Computed values

r2SCAN+rVV10 run on an O vacancy near the interface of amorphous HfO2 on monolayer WS2, 6.1 Å into the amorphous HfO2 from interface 1, at a site bonded to 3 Hf (remark: one site in one model; shallow levels aren't counted; includes a wider rearrangement of the stack; a lower structure may be missing) finished: most stable charge state from VBM to CBM of ML WS2 = 2 e